r2SCAN+rVV10 gives the reaction GaH(g) + NH2* → NH(GaH2)* (insertion in a surface bond) at a surface Ga atom on GaN(0001) surface with spectator H adatoms away from the reaction site (θ_H = 0.75 ML, neighbouring Ga site occupied by H, cell area 1.05 nm²) (remark: the surface rearranged as it relaxed) a Bader charge of the reacting N atom at the transition state of -1.37 e, a Bader charge of the reacting H atom at the transition state of -0.11 e and a Bader charge of the reacting Ga atom at the transition state of 1.21 e.
r2SCAN+rVV10 gives the reaction Mo(CO)6 → Mo(CO)5* + CO at a full inhibitor layer of trichloro(propyl)silane (bound by Si(nPr)Cl3 + H* → SiC3H7Cl2* + HCl; 2.6 per nm²), less one molecule per cell, on amorphous Si3N4 with 4.3 NH2 and 4.3 NH per 100 Å² of surface (1.16 nm² surface unit cell) (remark: one patch of a glass that a learned potential made; the slab has a lower form) a Bader charge of the reacting N atom at the transition state of -1.53 e, a Bader charge of the reacting Mo atom at the transition state of 1.42 e and a Bader charge of the reacting C atom at the transition state of 1.15 e.
r2SCAN+rVV10 predicts that the reaction TiCl4 → TiCl3* + Cl* at a full inhibitor layer of bis(dimethylamino)dimethylsilane (bound by SiMe2(NMe2)2 → SiC4H12N* + C2H6N*; 1.1 per nm²), less one molecule per cell, on clean TiN (100) facet (1.78 nm² surface unit cell) (remark: its electronic state is in doubt) has a Bader charge of the reacting N atom at the transition state of -1.89 e and a Bader charge of the reacting Cl atom at the transition state of -0.74 e.